| formula | symmetry | method | remark | result |
|---|---|---|---|---|
| NaLi2AgI4 | Ama2 | r2SCAN+D3(BJ)-ATM | - | directional harmonic mean hole mass ⟨1/m_h*⟩⁻¹ 0.844 mₑ; ΔE relative to the I-42m configuration -1.554 meV atom⁻¹ |
| InNa2BO4 | I-4, No. 82 | SevenNet-l3i5 (machine-learned potential) | without LO-TO splitting | maximum zone-center phonon frequency (no LO-TO splitting) 795 1/cm |